DFT results

crystal; case; functional; remark; thermochemical onset at 0 K [eV]
dissociative electron attachment to gas-phase AlF2Br yielding F⁻ and AlFBr; -; CCSD(T)//ωB97X-D3(BJ); not checked against measurements; 3.31
the gas-phase dissociative ionization e⁻ + WOCl4 → WCl4 + O⁺ + 2 e⁻; -; PBE0-D3(BJ)//ωB97X-D3(BJ); not checked against measurements; 19.76
gas-phase dissociative ionization e⁻ + PtCp(OH) → PtCp⁺ + OH + 2 e⁻; -; PBE0-D3(BJ)//ωB97X-D3(BJ); "not checked against measurements; a ground state's spin is unsure"; 10.81
the gas-phase ion-pair formation e⁻ + GeOI → GeO⁺ + I⁻ + e⁻; -; CCSD(T)//ωB97X-D3(BJ); not checked against measurements; 8.31
the gas-phase dissociative ionization e⁻ + Ni(vtms)(CO)2 → Ni(vtms)(CO) + CO⁺ + 2 e⁻; vtms: vinyltrimethylsilane; ωB97M-V//ωB97X-D3(BJ); not checked against measurements; 15.66
gas-phase dissociative ionization e⁻ + ZnEt(NHtBu) → Zn(NHtBu)⁺ + C2H5 + 2 e⁻; -; r²SCAN-D4//ωB97X-D3(BJ); not checked against measurements; 10.12
gas-phase dissociative electron attachment e⁻ + SnMe(SiH3) → SnMe⁻ + SiH3; -; B2GP-PLYP-D3(BJ)//ωB97X-D3(BJ); not checked against measurements; 1.37
the gas-phase dissociative electron attachment e⁻ + PtMe2(cod) → PtMe(cod) + CH3⁻; cod: 1,5-cyclooctadiene; ωB97M-V//ωB97X-D3(BJ); not checked against measurements; 2.99
dissociative ionization of gaseous CF3CHFCF3 into CF3CHCF3 + F⁺ + 2 e⁻ by electron impact; parent molecule: 1,1,1,2,3,3,3-heptafluoropropane; PBE0-D3(BJ)//ωB97X-D3(BJ); -; 21.92
gas-phase dissociative ionization e⁻ + ZrCl2(OtBu) → ZrCl(OtBu)⁺ + Cl + 2 e⁻; -; B2GP-PLYP-D3(BJ)//ωB97X-D3(BJ); not checked against measurements; 11.63
the gas-phase dissociative ionization e⁻ + SiMe3(OAc) → SiMe3⁺ + OAc + 2 e⁻; -; PBE0-D3(BJ)//ωB97X-D3(BJ); not checked against measurements; 11.20
gas-phase dissociative ionization e⁻ + AlMe3(NMe3) → AlMe2(NMe3) + CH3⁺ + 2 e⁻; -; ωB97M-V//ωB97X-D3(BJ); not checked against measurements; 13.58
gas-phase dissociative electron attachment e⁻ + HfCpH2 → HfH2 + Cp⁻; -; CCSD(T)//ωB97X-D3(BJ); not checked against measurements; 2.98
the gas-phase ion-pair formation e⁻ + Mg(OMe) → Mg⁺ + OCH3⁻ + e⁻; -; B2GP-PLYP-D3(BJ)//ωB97X-D3(BJ); not checked against measurements; 8.59
the gas-phase dissociative electron attachment e⁻ + C2F5Cl → CF2Cl⁻ + CF3; parent molecule: chloropentafluoroethane; ωB97M-V//ωB97X-D3(BJ); not checked against measurements; 1.94
the gas-phase dissociative ionization e⁻ + Ru(tBu-dad) → Ru⁺ + tBu-dad + 2 e⁻; tBu-dad: 1,4-di-tert-butyl-1,4-diazabutadiene; PBE0-D3(BJ)//ωB97X-D3(BJ); "not checked against measurements; a ground state's spin is unsure; an atom's spin-orbit lowering may be too small"; 9.70
NH2⁻ + TiCl3 fragmentation channel in DEA to gaseous TiCl3(NH2); -; ωB97M-V//ωB97X-D3(BJ); not checked against measurements; 2.53
dissociative electron capture by gaseous CI2 to give CI⁻ and atomic iodine; -; ωB97M-V//ωB97X-D3(BJ); not checked against measurements; 0.24
gas-phase dissociative ionization e⁻ + i-C3F7 → CF3CCF3⁺ (rearranged) + F + 2 e⁻; parent molecule: heptafluoroisopropyl radical; r²SCAN-D4//ωB97X-D3(BJ); not checked against measurements; 13.12
gas-phase dissociative ionization e⁻ + MoMeCl2 → MoMeCl + Cl⁺ + 2 e⁻; -; PBE0-D3(BJ)//ωB97X-D3(BJ); not checked against measurements; 17.03
gas-phase OH⁺ formation via e⁻ + RuO(OH) → RuO + OH⁺ + 2e⁻; -; ωB97M-V//ωB97X-D3(BJ); "not checked against measurements; a ground state's spin is unsure"; 16.85
NO⁻ formation via Rh atom loss upon electron attachment to gas-phase Rh(NO); -; ωB97M-V//ωB97X-D3(BJ); "not checked against measurements; unsure, as CCSD(T) disagrees; a ground state's spin is unsure; an atom's spin-orbit lowering may be too small"; 2.14
the gas-phase dissociative electron attachment e⁻ + PdCl → Pd + Cl⁻; -; CCSD(T)//ωB97X-D3(BJ); not checked against measurements; -0.66
dissociative electron capture by gaseous ReOF2 to give ReF2⁻ and atomic oxygen; -; CCSD(T)//ωB97X-D3(BJ); "not checked against measurements; some of this molecule's thresholds have a large triples correction"; 4.78
electron-impact ion-pair formation from gas-phase Ni(PF3)3 yielding Ni(PF3)2⁺ and PF3⁻; -; r²SCAN-D4//ωB97X-D3(BJ); "not checked against measurements; the double hybrid and the other functionals disagree"; 9.78
gas-phase ion-pair formation e⁻ + Ti(OMe)2 → Ti(OMe)⁺ + OCH3⁻ + e⁻; -; PBE0-D3(BJ)//ωB97X-D3(BJ); not checked against measurements; 9.50
gas-phase ion-pair formation e⁻ + PhEt → Ph⁻ + C2H5⁺ + e⁻; parent molecule: ethylbenzene; r²SCAN-D4//ωB97X-D3(BJ); not checked against measurements; 11.35
electron-induced heterolytic cleavage SbH2(SiH3) → SbH(SiH3)⁺ + H⁻ with isomerization of the cation in the gas phase; -; ωB97M-V//ωB97X-D3(BJ); not checked against measurements; 10.10
the gas-phase dissociative electron attachment e⁻ + OsMe → Os + CH3⁻; -; B2GP-PLYP-D3(BJ)//ωB97X-D3(BJ); not checked against measurements; 2.53
gas-phase dissociative ionization e⁻ + HfCl2(NMe2) → HfCl(NMe2)⁺ + Cl + 2 e⁻; -; B2GP-PLYP-D3(BJ)//ωB97X-D3(BJ); not checked against measurements; 11.70
gas-phase dissociative ionization e⁻ + AlMe(OSiMe3) → AlMe + OSiMe3⁺ (rearranged) + 2 e⁻; -; r²SCAN-D4//ωB97X-D3(BJ); not checked against measurements; 10.49
gas-phase ion-pair dissociation e⁻ + SbO2Br → SbOBr⁺ + O⁻ + e⁻; -; B2GP-PLYP-D3(BJ)//ωB97X-D3(BJ); not checked against measurements; 10.78